Relaxed structures from a DFT study of interstitial Ta in HfO2 (P21/c)

They can include metastable forms and reference structures, such as a clean host or a free molecule. Learned potentials proposed many of the starting structures, and made any amorphous part.

A periodic cell (Hf48O96Ta, charge +1), relaxed in HSE06:
145
Lattice="-4.2463 10.3485 -5.2284 4.2463 10.3485 5.2284 11.134 -5.1742 -5.2284" pbc="T T T"
Hf 7.785 7.546 -8.886
O 6.181 6.432 -7.946
O 6.608 3.876 -7.715
O 6.692 9.097 -7.725
O 8.542 1.63 -7.085
O 3.385 6.895 -7.043
O 8.446 7.043 -6.889
Hf 5.078 2.78 -6.75
Hf 0.036 7.927 -6.832
Hf 5.127 7.966 -6.75
Hf 2.29 10.553 -6.395
Hf 7.339 0.192 -6.309
Hf 2.225 5.38 -6.328
Hf 7.231 5.357 -6.277
Hf 7.322 10.583 -6.306
O -1.199 9.412 -6.094
O 9.065 -0.901 -5.999
O 3.921 4.301 -6.018
O 3.979 9.485 -6.042
O 9.08 9.587 -6.032
O 8.927 4.101 -5.941
O 10.674 6.345 -5.613
O 5.776 1.315 -5.36
O 0.632 6.473 -5.364
O 10.971 -3.859 -5.301
O 10.919 1.275 -5.322
O 5.694 6.533 -5.3
O 5.759 11.689 -5.331
O 10.91 11.678 -5.336
O 1.248 8.925 -5.234
O 6.193 3.825 -5.096
O 6.266 9.028 -5.108
O 2.968 11.222 -4.462
O 8.097 0.882 -4.44
O 2.936 6.037 -4.421
O 8.046 5.998 -4.408
Hf -0.265 10.12 -4.419
O 8.067 11.229 -4.407
O -2.041 11.209 -4.263
Hf 9.807 -0.224 -4.128
Hf 9.783 4.932 -4.102
Hf 4.663 4.956 -4.122
Hf 4.679 10.134 -4.139
Hf 9.783 10.152 -4.132
Hf 9.797 15.292 -4.118
Hf 6.903 2.37 -3.72
Hf 12.033 2.373 -3.698
Hf 1.794 7.52 -3.727
Hf 6.9 7.537 -3.71
Hf 1.82 12.744 -3.736
Hf 6.881 12.726 -3.696
Hf 12.01 12.724 -3.685
Hf 12.075 7.604 -3.638
O 8.619 -1.71 -3.408
O 3.473 3.455 -3.403
O 8.609 3.465 -3.384
O 8.625 8.626 -3.435
O 3.462 8.657 -3.404
O 3.506 13.834 -3.408
O 8.582 13.813 -3.412
O -1.65 13.864 -3.402
O -1.718 8.729 -3.347
O 5.344 1.261 -2.774
O 10.487 6.443 -2.788
O 0.216 11.738 -2.837
O 5.343 16.781 -2.761
O 10.458 1.263 -2.722
O 0.211 6.433 -2.736
O 5.315 6.431 -2.713
O 5.309 11.6 -2.719
O 10.442 11.598 -2.726
O 5.821 -1.248 -2.564
O 0.522 9.197 -2.56
O 0.692 3.917 -2.483
O 5.803 3.919 -2.505
O 10.927 3.928 -2.493
O 5.793 9.085 -2.496
O 10.937 9.094 -2.501
O 5.8 14.273 -2.497
O 0.712 14.357 -2.52
Ta -1.391 10.542 -2.147
O 2.549 17.209 -1.86
O 2.514 1.691 -1.773
O 7.669 1.712 -1.844
O 12.757 1.743 -1.802
O 2.499 6.899 -1.821
O 7.649 6.881 -1.827
O 12.798 6.893 -1.795
O 2.529 12.066 -1.846
O 7.609 12.059 -1.807
Hf -0.854 2.804 -1.484
Hf 4.244 2.804 -1.548
Hf 9.37 2.808 -1.52
Hf -0.884 7.838 -1.518
Hf 4.229 7.977 -1.527
Hf 9.352 7.976 -1.543
Hf 4.24 13.156 -1.522
Hf -0.884 13.31 -1.545
Hf 1.327 0.181 -1.079
Hf 1.367 5.371 -1.073
Hf 6.463 5.391 -1.097
Hf 11.606 5.388 -1.089
Hf 1.358 10.581 -1.118
Hf 6.442 10.559 -1.084
Hf 1.362 15.778 -1.087
O 3.069 4.3 -0.795
O 8.17 4.29 -0.798
O 13.319 4.31 -0.787
O 3.024 9.458 -0.785
O 8.17 9.476 -0.823
O 3.034 14.624 -0.771
O 4.972 1.322 -0.216
O 4.893 6.511 -0.116
O 10.029 6.5 -0.15
O 4.862 11.677 -0.1
O 0.258 3.821 0.137
O 5.369 3.842 0.1
O 10.496 3.851 0.111
O 0.21 8.982 0.112
O 5.334 9.028 0.12
O 10.49 9.006 0.088
O 0.236 14.139 0.119
O 5.366 14.177 0.123
O 0.249 19.368 0.122
O 2.106 6.077 0.794
O 7.207 6.06 0.777
O 12.343 6.05 0.796
O 7.191 11.218 0.803
O 1.995 11.254 0.768
O 2.11 16.444 0.782
Hf 3.82 4.989 1.081
Hf 8.925 4.968 1.065
Hf 3.769 10.146 1.088
Hf 8.923 10.135 1.06
Hf 3.806 15.311 1.077
Hf 6.023 7.555 1.509
Hf 11.169 7.55 1.503
Hf 6.011 12.708 1.54
O 7.749 8.624 1.777
O 2.593 8.671 1.832
O 2.621 13.842 1.867
O 4.443 6.482 2.498
O 4.434 11.604 2.519
O 4.927 9.117 2.732
Hf 3.349 7.977 3.704

A periodic cell (Hf48O96Ta, net moment 1 μB), relaxed in HSE06:
145
Lattice="-4.2463 10.3485 -5.2284 4.2463 10.3485 5.2284 11.134 -5.1742 -5.2284" pbc="T T T"
Hf 7.776 7.539 -8.938
O 6.203 6.412 -7.973
O 6.71 3.925 -7.738
O 6.692 9.047 -7.732
O 8.512 1.688 -7.079
O 8.537 6.858 -7.065
O 3.391 6.887 -7.009
Hf 5.133 2.824 -6.765
Hf -0.033 7.966 -6.724
Hf 5.121 7.958 -6.742
Hf 7.317 0.211 -6.311
Hf 2.203 5.388 -6.276
Hf 7.409 5.372 -6.28
Hf 7.313 10.542 -6.306
Hf 2.219 10.559 -6.299
O 9.011 -0.936 -6.009
O 3.94 4.303 -6.023
O 9.169 4.282 -5.968
O 9.021 9.447 -6.023
O -1.203 9.475 -6.024
O 3.931 9.464 -6.018
O 10.87 -3.853 -5.374
O 5.804 6.49 -5.351
O 10.895 6.528 -5.36
O 10.883 11.694 -5.358
O 5.78 1.359 -5.345
O 10.895 1.381 -5.344
O 0.634 6.51 -5.303
O 0.64 11.667 -5.339
O 5.765 11.684 -5.334
O 6.281 3.852 -5.12
O 1.105 9.019 -5.075
O 6.239 9.009 -5.119
O 8.107 0.894 -4.449
O 2.961 6.044 -4.403
O 8.125 6.082 -4.424
O -2.191 11.208 -4.443
O 2.96 11.222 -4.429
O 8.072 11.237 -4.438
Hf 9.793 15.343 -4.16
Hf 9.777 -0.255 -4.139
Hf 4.698 4.967 -4.147
Hf 9.92 5.033 -4.052
Hf -0.468 10.134 -4.135
Hf 4.672 10.128 -4.137
Hf 9.775 10.142 -4.144
Hf 4.613 15.316 -4.062
Hf 12.03 2.229 -3.688
Hf 6.943 2.393 -3.701
Hf 1.768 7.537 -3.679
Hf 6.917 7.548 -3.694
Hf 11.912 7.547 -3.684
Hf 1.765 12.707 -3.705
Hf 6.898 12.724 -3.691
Hf 11.99 12.726 -3.733
O 8.592 -1.696 -3.375
O 3.526 3.47 -3.413
O 8.664 3.473 -3.387
O -1.656 8.629 -3.426
O 3.482 8.627 -3.415
O 8.582 8.686 -3.384
O -1.624 13.771 -3.432
O 3.473 13.8 -3.393
O 8.623 13.84 -3.447
Ta 12.77 4.934 -3.021
O 10.428 1.177 -2.706
O 5.355 1.264 -2.729
O 0.19 6.411 -2.72
O 5.321 6.435 -2.74
O 0.214 11.586 -2.729
O 5.335 11.617 -2.739
O 10.439 11.623 -2.743
O 10.208 6.513 -2.558
O 5.311 16.768 -2.647
O 5.793 -1.256 -2.459
O 0.663 3.911 -2.492
O 5.837 3.931 -2.508
O 5.798 9.114 -2.529
O 10.902 9.117 -2.493
O 0.68 14.247 -2.509
O 5.791 14.267 -2.457
O 10.972 3.842 -2.408
O 0.655 9.073 -2.436
O 12.763 6.746 -1.895
O 2.558 1.713 -1.807
O 7.643 1.711 -1.807
O 12.781 1.674 -1.812
O 2.505 6.892 -1.787
O 7.564 6.961 -1.753
O 2.533 12.052 -1.845
O 7.66 12.09 -1.827
O 2.514 17.227 -1.8
Hf -0.904 2.797 -1.563
Hf -0.942 7.936 -1.565
Hf 4.264 2.798 -1.534
Hf 9.338 2.803 -1.514
Hf 4.248 7.968 -1.536
Hf 9.319 8.019 -1.473
Hf 4.233 13.149 -1.515
Hf -0.901 13.157 -1.534
Hf 1.338 0.227 -1.116
Hf 1.342 5.367 -1.093
Hf 6.458 5.396 -1.083
Hf 1.371 10.578 -1.102
Hf 6.486 10.575 -1.124
Hf 1.323 15.723 -1.085
O 13.204 4.312 -0.937
Hf 11.357 5.422 -0.888
O 3.066 4.292 -0.827
O 8.182 4.327 -0.776
O 3.12 9.518 -0.841
O 8.199 9.564 -0.791
O 3.038 14.635 -0.787
O 4.862 6.483 -0.112
O 4.962 11.701 -0.147
O 9.881 6.598 0.042
O 5.484 8.962 0.048
O 0.21 3.832 0.096
O 5.372 3.824 0.102
O 10.5 9.055 0.149
O 0.195 14.217 0.092
O 5.35 14.205 0.141
O 0.18 19.379 0.075
O 10.427 3.855 0.196
O 0.52 9.167 0.372
O 2.257 11.407 0.715
O 2.03 5.901 0.811
O 7.15 6.007 0.84
O 12.31 6.098 0.829
O 7.201 11.225 0.813
O 2.057 16.407 0.79
Hf 3.981 10.148 0.997
Hf 3.807 4.934 1.074
Hf 8.911 10.157 1.109
Hf 3.756 15.294 1.102
Hf 6.021 7.541 1.529
Hf 6.06 12.747 1.528
Hf 11.101 7.584 1.602
O 2.755 8.371 1.641
O 7.763 8.612 1.81
O 2.549 13.838 1.857
O 4.456 6.397 2.511
O 4.539 11.641 2.48
O 4.991 9.073 2.708
Hf 3.374 7.95 3.657

A periodic cell (Hf48O96Ta, charge -1), relaxed in HSE06:
145
Lattice="-4.2463 10.3485 -5.2284 4.2463 10.3485 5.2284 11.134 -5.1742 -5.2284" pbc="T T T"
Hf 7.831 7.586 -8.89
O 6.233 6.451 -8.023
O 6.67 3.939 -7.728
O 6.702 9.11 -7.734
O 8.507 1.759 -7.024
O 3.406 6.895 -7.041
O 8.546 6.892 -7.027
Hf 5.121 2.815 -6.756
Hf -0.034 7.97 -6.763
Hf 5.121 7.985 -6.78
Hf 7.326 0.239 -6.305
Hf 2.213 5.396 -6.318
Hf 7.357 5.387 -6.32
Hf 2.183 10.549 -6.31
Hf 7.385 10.584 -6.333
O 3.925 9.477 -6.058
O 9.111 -0.706 -6.036
O 3.924 4.3 -6.029
O 9.077 4.313 -6.008
O -1.231 9.438 -6.027
O 9.081 9.463 -6.022
O 10.623 -3.976 -5.601
O 5.78 6.5 -5.385
O 5.782 11.651 -5.37
O 5.762 1.352 -5.334
O 10.921 1.352 -5.32
O 0.647 6.515 -5.333
O 10.955 6.471 -5.29
O 0.607 11.671 -5.334
O 10.94 11.661 -5.321
O 6.252 9.007 -5.155
O 6.242 3.855 -5.12
O 1.086 9.032 -5.101
O -2.272 11.244 -4.484
O 8.063 0.88 -4.396
O 8.086 6.045 -4.431
O 2.956 6.059 -4.438
O 2.949 11.219 -4.437
O 8.099 11.233 -4.444
Hf 4.669 4.964 -4.158
Hf 4.686 10.132 -4.184
Hf -0.518 10.15 -4.17
Hf 9.794 -0.185 -4.128
Hf 9.809 4.949 -4.102
Hf 9.823 10.136 -4.143
Hf 9.746 15.3 -4.142
Hf 6.867 2.377 -3.696
Hf 12.044 2.407 -3.654
Hf 1.764 7.563 -3.71
Hf 6.925 7.556 -3.731
Hf 1.759 12.701 -3.692
Hf 6.902 12.718 -3.722
Hf 12.026 12.719 -3.698
Hf 12.019 7.503 -3.608
O 3.496 8.631 -3.452
O 8.633 -1.72 -3.445
O 3.493 3.467 -3.419
O 8.557 3.461 -3.424
O -1.652 8.669 -3.39
O 8.609 8.656 -3.425
O -1.621 13.831 -3.37
O 3.476 13.786 -3.404
O 8.603 13.814 -3.391
O 5.336 6.429 -2.773
O 5.344 11.604 -2.78
O 5.289 1.241 -2.719
O 10.468 1.257 -2.729
O 0.191 6.478 -2.721
O 10.305 6.467 -2.693
O 0.182 11.6 -2.712
O 10.453 11.626 -2.721
O 5.337 16.755 -2.694
O 5.818 9.106 -2.585
O 5.812 -1.264 -2.485
O 5.776 3.911 -2.498
O 10.786 3.852 -2.475
O 0.712 4.006 -2.519
O 0.686 9.112 -2.482
O 10.919 9.128 -2.503
O 0.696 14.246 -2.48
O 5.801 14.255 -2.488
O 2.542 6.871 -1.85
O 2.477 1.703 -1.839
O 7.593 1.698 -1.816
O 12.823 1.707 -1.846
O 7.597 6.925 -1.8
O 2.521 12.031 -1.8
O 7.661 12.073 -1.838
O 2.553 17.176 -1.841
O 12.605 7.173 -1.588
Hf 4.284 7.94 -1.6
Hf 4.189 2.783 -1.525
Hf 9.304 2.765 -1.518
Hf -0.898 2.961 -1.537
Hf -0.89 7.988 -1.514
Hf 9.363 7.981 -1.516
Hf -0.846 13.14 -1.482
Hf 4.239 13.151 -1.538
Hf 1.217 0.139 -1.177
Hf 6.522 10.554 -1.169
Hf 1.353 5.435 -1.081
Hf 6.468 5.37 -1.106
Hf 1.359 10.533 -1.06
Hf 1.349 15.727 -1.076
Hf 11.395 5.369 -1.05
O 3.023 4.283 -0.775
O 8.17 4.299 -0.814
O 3.081 9.424 -0.842
O 8.234 9.526 -0.836
O 3.059 14.629 -0.784
O 13.111 4.146 -0.727
O 4.978 11.678 -0.209
O 4.872 6.465 -0.149
O 9.88 6.567 -0.036
O 5.52 8.916 -0.049
O 0.244 3.803 0.124
O 5.349 3.816 0.12
O 10.404 3.804 0.148
O 0.272 9.03 0.141
O 10.524 9.045 0.119
O 0.249 14.157 0.136
O 5.368 14.193 0.11
O 0.239 19.354 0.133
O 7.178 5.956 0.792
O 12.245 5.995 0.846
O 2.114 6.107 0.792
O 7.206 11.198 0.778
O 2.112 16.428 0.798
Hf 4.031 10.105 0.889
O 2.252 11.251 0.88
Hf 3.811 4.964 1.09
Hf 8.904 4.953 1.116
Hf 8.921 10.123 1.085
Hf 3.813 15.324 1.084
Hf 6.052 7.5 1.473
Hf 11.134 7.546 1.527
Hf 6.043 12.717 1.512
O 7.821 8.554 1.753
O 2.593 13.856 1.83
O 2.621 8.771 1.866
O 4.427 11.685 2.403
O 4.478 6.402 2.495
O 5.21 9.008 2.567
Ta 2.627 10.644 3.017
Hf 3.47 8.016 3.663

A periodic cell (Hf48O96Ta, charge +1), relaxed in DD-r2SCAN (22% exact exchange):
145
Lattice="-4.2408 10.328 -5.2028 4.2408 10.328 5.2028 11.0645 -5.164 -5.2028" pbc="T T T"
Hf 7.715 7.535 -8.846
O 6.123 6.414 -7.901
O 6.555 3.866 -7.677
O 6.641 9.078 -7.69
O 8.467 1.639 -7.034
O 3.332 6.901 -6.988
O 8.382 7.033 -6.851
Hf 0.014 7.909 -6.794
Hf 5.031 2.769 -6.713
Hf 5.079 7.945 -6.714
Hf 2.256 10.528 -6.362
Hf 7.28 0.186 -6.277
Hf 2.191 5.366 -6.295
Hf 7.265 10.555 -6.274
Hf 7.173 5.34 -6.245
O -1.201 9.411 -6.078
O 9.013 -0.883 -5.985
O 3.897 4.314 -6.007
O 3.955 9.486 -6.03
O 9.031 9.582 -6.018
O 8.866 4.085 -5.903
O 10.605 6.335 -5.572
O 10.888 -3.85 -5.27
O 5.725 1.311 -5.328
O 10.841 1.272 -5.289
O 0.604 6.464 -5.33
O 5.644 6.521 -5.268
O 5.708 11.665 -5.298
O 10.832 11.657 -5.302
O 1.227 8.907 -5.206
O 6.146 3.811 -5.071
O 6.224 9.005 -5.087
O 8.029 0.86 -4.398
O 2.891 6.004 -4.379
O 7.982 5.97 -4.371
Hf -0.278 10.104 -4.391
O 2.923 11.175 -4.419
O 7.998 11.182 -4.365
O -2.059 11.179 -4.244
Hf 9.745 -0.223 -4.105
Hf 4.625 4.949 -4.1
Hf 9.722 4.919 -4.076
Hf 4.644 10.114 -4.117
Hf 9.723 10.133 -4.109
Hf 9.736 15.262 -4.095
Hf 6.854 2.368 -3.699
Hf 11.96 2.369 -3.677
Hf 1.767 7.509 -3.704
Hf 6.853 7.524 -3.691
Hf 1.796 12.721 -3.72
Hf 6.833 12.701 -3.677
Hf 11.937 12.7 -3.665
Hf 11.997 7.584 -3.627
O 8.58 -1.731 -3.409
O 3.457 3.428 -3.404
O 8.566 3.438 -3.373
O 3.449 8.615 -3.404
O 8.585 8.587 -3.435
O -1.643 13.819 -3.398
O 3.493 13.782 -3.41
O 8.543 13.761 -3.413
O -1.71 8.699 -3.338
O 5.301 1.255 -2.754
O 10.418 6.426 -2.766
O 0.2 11.713 -2.819
O 10.39 1.256 -2.702
O 0.193 6.412 -2.716
O 5.273 6.413 -2.693
O 5.266 11.572 -2.7
O 10.374 11.571 -2.705
O 5.302 16.743 -2.74
O 5.789 -1.245 -2.552
O 0.683 3.906 -2.476
O 5.771 3.911 -2.495
O 10.872 3.919 -2.484
O 5.763 9.066 -2.488
O 10.879 9.076 -2.494
O 0.526 9.168 -2.547
O 5.769 14.244 -2.488
O 0.706 14.325 -2.512
Ta -1.405 10.515 -2.134
O 2.484 1.705 -1.752
O 7.607 1.728 -1.811
O 12.674 1.756 -1.773
O 2.464 6.904 -1.792
O 7.59 6.886 -1.8
O 12.711 6.895 -1.771
O 2.495 12.059 -1.819
O 7.548 12.055 -1.778
O 2.515 17.194 -1.832
Hf -0.86 2.792 -1.478
Hf 4.218 2.794 -1.54
Hf 9.319 2.796 -1.507
Hf -0.884 7.816 -1.504
Hf 4.204 7.954 -1.519
Hf 9.302 7.955 -1.534
Hf 4.215 13.124 -1.514
Hf -0.882 13.279 -1.536
Hf 1.315 0.18 -1.072
Hf 1.352 5.354 -1.068
Hf 6.425 5.376 -1.09
Hf 11.542 5.372 -1.082
Hf 6.404 10.532 -1.078
Hf 1.348 10.554 -1.112
Hf 1.347 15.742 -1.081
O 3.063 4.309 -0.808
O 8.141 4.302 -0.809
O 13.265 4.321 -0.8
O 3.021 9.457 -0.798
O 8.141 9.475 -0.836
O 3.028 14.612 -0.785
O 4.942 1.325 -0.209
O 4.861 6.5 -0.109
O 9.971 6.487 -0.142
O 4.831 11.655 -0.094
O 0.261 3.812 0.132
O 5.346 3.833 0.097
O 10.449 3.839 0.107
O 0.215 8.962 0.107
O 5.314 9.007 0.116
O 10.443 8.984 0.085
O 0.241 14.11 0.112
O 5.345 14.147 0.117
O 0.253 19.328 0.122
O 2.082 6.044 0.808
O 7.157 6.025 0.793
O 12.268 6.015 0.811
O 1.977 11.209 0.78
O 7.143 11.174 0.816
O 2.087 16.392 0.794
Hf 3.804 4.981 1.077
Hf 8.884 4.96 1.063
Hf 3.755 10.126 1.086
Hf 8.881 10.116 1.056
Hf 3.788 15.28 1.074
Hf 5.994 7.542 1.504
Hf 11.114 7.536 1.497
Hf 5.983 12.684 1.532
O 2.597 8.633 1.808
O 7.728 8.585 1.752
O 2.622 13.791 1.838
O 4.421 6.463 2.493
O 4.412 11.576 2.513
O 4.915 9.097 2.716
Hf 3.343 7.957 3.69

A periodic cell (Hf48O96Ta, net moment 1 μB), relaxed in DD-r2SCAN (22% exact exchange):
145
Lattice="-4.2408 10.328 -5.2028 4.2408 10.328 5.2028 11.0645 -5.164 -5.2028" pbc="T T T"
Hf 7.711 7.528 -8.9
O 6.143 6.402 -7.932
O 6.66 3.922 -7.707
O 6.643 9.036 -7.702
O 8.441 1.707 -7.026
O 3.34 6.894 -6.96
O 8.461 6.866 -7.019
Hf 5.089 2.818 -6.732
Hf -0.051 7.95 -6.693
Hf 5.078 7.941 -6.712
Hf 7.262 0.211 -6.283
Hf 7.35 5.363 -6.255
Hf 2.187 10.536 -6.272
Hf 7.258 10.519 -6.278
Hf 2.172 5.376 -6.247
O 8.959 -0.917 -5.994
O 3.915 4.316 -6.012
O 9.111 4.295 -5.957
O 8.973 9.448 -6.011
O -1.201 9.478 -6.015
O 3.908 9.467 -6.009
O 10.796 -3.843 -5.347
O 5.729 1.359 -5.315
O 10.817 1.375 -5.313
O 0.608 6.502 -5.275
O 5.751 6.481 -5.322
O 10.818 6.518 -5.336
O 0.614 11.649 -5.311
O 5.715 11.662 -5.307
O 10.808 11.671 -5.327
O 6.239 3.844 -5.102
O 1.091 9.002 -5.06
O 6.199 8.99 -5.1
O 8.04 0.875 -4.411
O 2.918 6.013 -4.365
O 8.058 6.056 -4.388
O -2.208 11.167 -4.406
O 2.918 11.181 -4.395
O 8.008 11.199 -4.4
Hf 9.719 -0.25 -4.12
Hf 4.663 4.963 -4.128
Hf -0.476 10.119 -4.117
Hf 4.638 10.113 -4.119
Hf 9.719 10.126 -4.123
Hf 9.734 15.314 -4.142
Hf 9.857 5.026 -4.036
Hf 11.955 2.229 -3.673
Hf 6.895 2.394 -3.686
Hf 1.746 7.528 -3.663
Hf 6.87 7.538 -3.678
Hf 11.842 7.534 -3.67
Hf 1.745 12.688 -3.695
Hf 6.851 12.703 -3.675
Hf 11.924 12.706 -3.713
O 8.552 -1.711 -3.376
O 3.514 3.443 -3.418
O 8.622 3.451 -3.389
O -1.642 8.597 -3.423
O 3.469 8.592 -3.418
O 8.542 8.653 -3.384
O -1.613 13.727 -3.437
O 3.462 13.755 -3.402
O 8.582 13.797 -3.445
Ta 12.706 4.933 -3.012
O 10.362 1.178 -2.69
O 5.314 1.262 -2.713
O 0.175 6.399 -2.702
O 5.281 6.422 -2.723
O 0.198 11.565 -2.716
O 5.295 11.594 -2.725
O 10.377 11.6 -2.725
O 5.271 16.735 -2.634
O 5.761 -1.249 -2.455
O 0.66 3.908 -2.489
O 5.806 3.928 -2.503
O 10.141 6.498 -2.545
O 5.767 9.1 -2.522
O 10.846 9.101 -2.484
O 0.676 14.223 -2.505
O 5.762 14.243 -2.453
O 10.913 3.833 -2.404
O 0.653 9.061 -2.437
O 12.692 6.746 -1.881
O 2.524 1.734 -1.782
O 7.583 1.731 -1.782
O 12.701 1.688 -1.792
O 2.474 6.901 -1.763
O 2.505 12.048 -1.834
O 7.603 12.087 -1.801
O 2.48 17.216 -1.777
O 7.506 6.971 -1.726
Hf -0.903 2.792 -1.559
Hf -0.934 7.926 -1.55
Hf 4.239 2.792 -1.528
Hf 9.288 2.795 -1.506
Hf 4.223 7.951 -1.53
Hf 9.267 8.003 -1.464
Hf -0.899 13.13 -1.531
Hf 4.209 13.122 -1.512
Hf 1.327 0.226 -1.113
Hf 1.33 5.355 -1.091
Hf 6.422 5.385 -1.081
Hf 1.359 10.562 -1.107
Hf 6.45 10.553 -1.122
Hf 1.312 15.69 -1.083
O 13.151 4.313 -0.938
Hf 11.298 5.409 -0.893
O 3.112 9.516 -0.855
O 3.063 4.309 -0.844
O 8.155 4.344 -0.795
O 8.173 9.57 -0.807
O 3.034 14.626 -0.803
O 4.832 6.476 -0.108
O 4.936 11.686 -0.148
O 9.829 6.588 0.041
O 5.459 8.945 0.043
O 0.216 3.823 0.087
O 5.352 3.82 0.093
O 10.454 9.035 0.143
O 0.201 14.187 0.085
O 5.329 14.179 0.133
O 0.189 19.338 0.069
O 10.38 3.844 0.187
O 0.511 9.14 0.346
O 2.247 11.393 0.697
O 2.01 5.878 0.822
O 12.242 6.071 0.834
O 7.151 11.18 0.829
O 2.037 16.36 0.799
O 7.102 5.976 0.852
Hf 3.966 10.137 0.987
Hf 3.792 4.932 1.067
Hf 8.872 10.143 1.102
Hf 3.743 15.27 1.095
Hf 8.822 4.963 1.158
Hf 5.996 7.531 1.517
Hf 6.033 12.728 1.516
Hf 11.05 7.572 1.589
O 2.742 8.353 1.631
O 7.743 8.577 1.78
O 2.55 13.804 1.834
O 4.434 6.386 2.501
O 4.518 11.621 2.467
O 4.971 9.062 2.689
Hf 3.371 7.927 3.644

A periodic cell (Hf48O96Ta, charge -1), relaxed in DD-r2SCAN (22% exact exchange):
145
Lattice="-4.2408 10.328 -5.2028 4.2408 10.328 5.2028 11.0645 -5.164 -5.2028" pbc="T T T"
Hf 7.759 7.565 -8.854
O 6.172 6.432 -7.972
O 6.621 3.929 -7.689
O 6.653 9.091 -7.701
O 8.432 1.771 -6.966
O 3.357 6.899 -6.987
O 8.468 6.893 -6.978
Hf 5.077 2.803 -6.715
Hf -0.049 7.949 -6.729
Hf 5.079 7.963 -6.745
Hf 7.272 0.232 -6.271
Hf 2.184 5.381 -6.286
Hf 7.3 5.372 -6.287
Hf 2.154 10.523 -6.278
Hf 7.329 10.556 -6.3
O 9.063 -0.692 -6.021
O 3.903 4.31 -6.012
O 9.029 4.324 -5.994
O -1.228 9.433 -6.01
O 3.903 9.477 -6.044
O 9.033 9.459 -6.005
O 10.563 -3.96 -5.549
O 5.713 1.346 -5.298
O 10.847 1.352 -5.285
O 0.624 6.503 -5.301
O 5.73 6.488 -5.349
O 10.878 6.462 -5.259
O 0.585 11.648 -5.3
O 5.734 11.626 -5.337
O 10.866 11.638 -5.287
O 6.203 3.843 -5.096
O 1.075 9.01 -5.079
O 6.215 8.985 -5.132
O 7.997 0.853 -4.353
O 2.916 6.026 -4.396
O 8.019 6.011 -4.389
O -2.278 11.201 -4.443
O 2.911 11.176 -4.398
O 8.035 11.191 -4.401
Hf 4.653 10.113 -4.161
Hf 9.737 -0.184 -4.105
Hf 9.746 4.938 -4.08
Hf 4.637 4.956 -4.134
Hf -0.523 10.129 -4.145
Hf 9.764 10.119 -4.119
Hf 9.688 15.264 -4.11
Hf 6.82 2.372 -3.676
Hf 6.879 7.542 -3.711
Hf 1.744 7.55 -3.69
Hf 1.74 12.677 -3.675
Hf 6.856 12.694 -3.699
Hf 11.957 12.694 -3.674
Hf 11.974 2.403 -3.632
Hf 11.946 7.499 -3.598
O 8.595 -1.738 -3.443
O 3.482 3.438 -3.418
O 8.52 3.429 -3.425
O -1.64 8.63 -3.384
O 3.484 8.594 -3.449
O 8.573 8.615 -3.423
O 3.464 13.739 -3.405
O -1.614 13.782 -3.372
O 8.562 13.766 -3.374
O 5.3 6.412 -2.751
O 5.304 11.577 -2.758
O 5.25 1.233 -2.698
O 10.401 1.25 -2.707
O 10.256 6.447 -2.678
O 0.177 6.46 -2.7
O 0.169 11.572 -2.692
O 10.389 11.597 -2.698
O 5.3 16.718 -2.675
O 5.789 9.088 -2.574
O 5.784 -1.261 -2.477
O 10.73 3.843 -2.464
O 5.748 3.903 -2.488
O 0.709 3.997 -2.51
O 0.682 9.092 -2.472
O 10.866 9.108 -2.493
O 0.689 14.217 -2.472
O 5.772 14.227 -2.477
O 2.45 1.714 -1.813
O 7.534 1.716 -1.785
O 12.746 1.71 -1.823
O 2.513 6.875 -1.823
O 7.544 6.928 -1.772
O 2.494 12.022 -1.778
O 7.603 12.066 -1.803
O 2.526 17.156 -1.817
O 12.547 7.159 -1.582
Hf 4.26 7.922 -1.587
Hf 4.167 2.772 -1.514
Hf 9.256 2.753 -1.506
Hf -0.891 2.951 -1.527
Hf -0.887 7.969 -1.502
Hf 9.313 7.96 -1.506
Hf -0.85 13.108 -1.476
Hf 4.216 13.121 -1.529
Hf 1.21 0.134 -1.167
Hf 6.484 10.528 -1.16
Hf 1.343 5.421 -1.073
Hf 6.432 5.353 -1.1
Hf 1.349 10.512 -1.053
Hf 1.337 15.693 -1.071
Hf 11.338 5.347 -1.041
O 3.021 4.29 -0.787
O 8.146 4.313 -0.831
O 3.073 9.42 -0.847
O 8.207 9.525 -0.848
O 3.053 14.615 -0.794
O 13.045 4.127 -0.706
O 4.951 11.66 -0.2
O 4.843 6.453 -0.143
O 9.83 6.556 -0.032
O 5.496 8.896 -0.048
O 0.252 3.798 0.117
O 5.331 3.806 0.115
O 10.355 3.786 0.148
O 0.276 9.012 0.141
O 10.479 9.022 0.114
O 0.256 14.127 0.133
O 5.349 14.165 0.107
O 0.249 19.311 0.138
O 7.132 5.921 0.806
O 2.097 6.078 0.803
O 7.158 11.151 0.796
O 2.093 16.378 0.811
O 12.18 5.967 0.859
Hf 4.014 10.09 0.894
O 2.229 11.222 0.883
Hf 8.867 4.945 1.113
Hf 3.796 4.955 1.087
Hf 8.882 10.103 1.083
Hf 3.8 15.297 1.081
Hf 6.029 7.486 1.464
Hf 11.084 7.532 1.52
Hf 6.018 12.696 1.504
O 7.804 8.515 1.727
O 2.597 13.815 1.811
O 2.618 8.741 1.853
O 4.41 11.67 2.399
O 4.46 6.387 2.487
O 5.203 8.994 2.552
Ta 2.626 10.611 3.016
Hf 3.466 7.997 3.652
